{"formula": "MgTiF6", "sg": "Fm-3m, #225", "xc": "HLE17", "remark": "doubtful", "orientationally averaged effective hole mass (harmonic average) [mₑ]": 3.930}
{"formula": "CaAgRhH6", "sg": "F-43m, #216", "xc": "LMBJ", "orientationally averaged effective hole mass (harmonic average) [mₑ]": 1.415}
{"formula": "BaPbW2O8", "sg": "I-4m2, #119", "xc": "GGA-PBEsol", "remark": "doubtful", "orientationally averaged effective hole mass (harmonic average) [mₑ]": 1.627}
{"formula": "CaZn3Te4", "sg": "Pm", "xc": "r²SCAN", "remark": "doubtful", "orientationally averaged effective hole mass (harmonic average) [mₑ]": 0.403}
{"formula": "InBN2", "sg": "P-4m2", "xc": "GGA-PBEsol", "orientationally averaged effective hole mass (harmonic average) [mₑ]": 0.294, "shear modulus (VRH average) [GPa]": 114.5, "Hill-averaged Young's modulus [GPa]": 292.7, "elastic stiffness c11 [GPa]": 400.0, "elastic stiffness c12 [GPa]": 73.54}
{"formula": "Be2CuGaS4", "sg": "I-42m", "xc": "PBEsol+D3", "remark": "doubtful", "orientationally averaged effective hole mass (harmonic average) [mₑ]": 0.600}
{"formula": "Cs2KRbAu2P2", "sg": "Pm, #6", "xc": "r²SCAN", "orientationally averaged effective hole mass (harmonic average) [mₑ]": 1.957, "highest zone-center phonon frequency of the computed cell [cm⁻¹]": 300.4, "energy relative to the composition-weighted average of Cs3RbAu2P2 and K3RbAu2P2 in their Pm forms [meV/atom]": 11.74}
{"formula": "CsAuS3", "sg": "C2/c, #15", "xc": "GGA-PBEsol", "remark": "doubtful", "orientationally averaged effective hole mass (harmonic average) [mₑ]": 1.053}
{"formula": "MgGeO3", "sg": "R32", "xc": "GGA-PBEsol", "remark": "doubtful: two programs disagree under PBEsol", "orientationally averaged effective hole mass (harmonic average) [mₑ]": 2.498}
{"formula": "Li2TlAsBr6", "sg": "R-3", "xc": "r2SCAN+SOC", "orientationally averaged effective hole mass (harmonic average) [mₑ]": 0.585}
{"formula": "SrPbZnO2ICl", "sg": "Cm, #8", "xc": "GGA-PBEsol", "orientationally averaged effective hole mass (harmonic average) [mₑ]": 0.794, "shear modulus (VRH average) [GPa]": 15.85, "Hill-averaged Young's modulus [GPa]": 40.23, "Poisson's ratio from the Hill-averaged bulk and shear moduli": 0.269, "polycrystalline longitudinal sound velocity [km s⁻¹]": 2.940}
{"formula": "Fr2CaTe2", "sg": "Ibam, #72", "xc": "r²SCAN", "orientationally averaged effective hole mass (harmonic average) [mₑ]": 1.082}